Task: estimate the optB88-vdW//r2SCAN+rVV10 result for tricarbonyl(cycloheptatriene)molybdenum adsorbed on a full inhibitor layer of trimethoxy(propyl)silane (bound by Si(nPr)(OMe)3 → SiC5H13O2* + CH2O* + ½ H2; 2.0 per nm²) on W (110), bare (cell footprint 1.48 nm²) (remark: not checked against measurements).
Answer: adsorption energy for molecular (undissociated) adsorption, negative if favorable -1.07 eV

Q: What does r2SCAN+rVV10 give for H2 adsorbed on Cu2O(100) with 5.6 bridging OH per nm² (a model of copper's native oxide), carrying the product of O-H* + Ru(PhEt)(Et-chd) → O-Ru(PhEt)(Et-chd·H)* (1.43 nm² cell) (remark: not checked against measurements)?
A: The adsorption energy for molecular (undissociated) adsorption, negative if favorable is -0.11 eV.

Q: What does ωB97M-V//r2SCAN+rVV10 give for bis(cyclopentadienyl)dimethylhafnium adsorbed on a full inhibitor layer of acetic acid (bound by AcOH + NH2* → C2H3O2* + NH3; 4.3 per nm²) on amorphous Si3N4 film surface with NH2 and NH site densities of 4.3 and 4.3 nm⁻², respectively (cell footprint 1.16 nm²) (remark: not checked against measurements; one patch of a glass that a learned potential made; the slab has a lower form)?
A: The adsorption energy for molecular (undissociated) adsorption, negative if favorable is -1.00 eV.

Q: What does optB88-vdW//r2SCAN+rVV10 give for tetrakis(dimethylamido)hafnium adsorbed on a full inhibitor layer of aniline (bound by aniline + OH* → C6H6N* + H2O; 3.6 per nm²), less one molecule per cell, on OH-terminated wz-CoO(0001), 5.7 bridge-bonded OH per nm², a model for cobalt's native oxide (cell footprint 1.40 nm²) (remark: not checked against measurements; includes a rearrangement of the surface; this method nearly closes the oxide's gap)?
A: The adsorption energy for molecular (undissociated) adsorption, negative if favorable is -1.24 eV.

Task: estimate the ωB97M-V//r2SCAN+rVV10 result for GeH4 adsorbed on Si(100) (2×1) reconstructed surface with every dimer atom capped by one H (cell footprint 1.18 nm²) (remark: not checked against measurements).
Answer: adsorption energy for molecular (undissociated) adsorption, negative if favorable -0.26 eV

Task: estimate the r2SCAN+rVV10 result for HfCl4 adsorbed on amorphous Al2O3 with 7.2 F per nm² (1.11 nm² cell) (remark: not checked against measurements; includes a rearrangement of the surface; one patch of a glass that a learned potential made; the slab has a lower form).
Answer: adsorption energy for molecular (undissociated) adsorption, negative if favorable -1.58 eV

Task: estimate the r2SCAN+rVV10 result for Ge2H6 adsorbed on dried amorphous SiO2, with strained, exposed Si and 1.4 free OH per nm² (1.45 nm² cell) (remark: not checked against measurements; one patch of a glass that a learned potential made; the slab has a lower form).
Answer: adsorption energy for molecular (undissociated) adsorption, negative if favorable -0.52 eV

Q: What does HSE06-D3(BJ)//r2SCAN+rVV10 give for tetrakis(tert-butoxo)hafnium adsorbed on a full inhibitor layer of (dimethylamino)trimethylsilane (bound by SiMe3(NMe2) + H* → SiC3H9* + C2H7N; 2.5 per nm²), less one molecule per cell, on amorphous HfO2 with 6.7×10¹⁴ OH/cm² (cell footprint 1.19 nm²) (remark: not checked against measurements; crowded by its periodic images; one patch of a glass that a learned potential made)?
A: The adsorption energy for molecular (undissociated) adsorption, negative if favorable is -1.46 eV.

Q: What does RPBE//r2SCAN+rVV10 give for H2 adsorbed on a full inhibitor layer of ethanol (bound by EtOH → C2H5O* + ½ H2; 5.7 per nm²) on Ru (0001), bare (cell footprint 1.57 nm²) (remark: r2SCAN+rVV10 missed its lab check on layers' densities and losses; includes a rearrangement of the surface; the adsorbed molecule has a nearly broken bond)?
A: The adsorption energy for molecular (undissociated) adsorption, negative if favorable is 0.34 eV.

Task: estimate the rev-vdW-DF2//r2SCAN+rVV10 result for bis(ethylbenzene)molybdenum adsorbed on a full inhibitor layer of ethanol (bound by EtOH → C2H5O* + ½ H2; 5.9 per nm²) on Mo (110), bare (cell footprint 1.54 nm²) (remark: not checked against measurements).
Answer: adsorption energy for molecular (undissociated) adsorption, negative if favorable -0.43 eV

Q: What does RPBE//r2SCAN+rVV10 give for HfCl4 adsorbed on bare TiN(100) surface (cell footprint 1.16 nm²) (remark: not checked against measurements)?
A: The adsorption energy for molecular (undissociated) adsorption, negative if favorable is -1.36 eV.

Q: What does RPBE//r2SCAN+rVV10 give for tetrakis(ethylmethylamido)hafnium adsorbed on Pt (111), bare (cell footprint 1.07 nm²) (remark: not checked against measurements; crowded by its periodic images; its electronic state is in doubt)?
A: The adsorption energy for molecular (undissociated) adsorption, negative if favorable is 0.37 eV.